Formula & System & Functional & Minimum bond length from adsorbed-species carbon to surface iridium [Å] & Minimum bond length from adsorbed-species oxygen to surface iridium [Å] & Longest C-H bond length in the adsorbate [Å] & Internal C-O bond length of the adsorbate [Å] \\
\hline
HCHO on Ir(111) with 3.9 preadsorbed CH per nm² & lateral cell area: 1.03 nm² & rev-vdW-DF2 & 2.16 & 2.00 & 1.11 & 1.38 \\